Simulation summary

Formula & System & Functional & Remark & Reaction energy of filling the O vacancy (negative if favourable) (from ½F2, charge 0 when empty and +1 when filled, Fermi level at the conduction band minimum) [eV] & Reaction energy of filling the O vacancy (negative if favourable) (from ½F2, charge +2 when empty and +1 when filled, Fermi level at the conduction band minimum) [eV] \\
\hline
substitutional fluorine impurity (F_O) in amorphous InGaZnO$_4$ prepared by melt quenching at 3 K/ps & fourfold-coordinated O site, originally 1.90 Å from Ga, 1.92 and 2.01 Å from two Zn, 2.30 Å from In & DD-PBE0 & a learned potential made the glass; not checked against measurements; one site in one model & -3.81 & -4.39 \\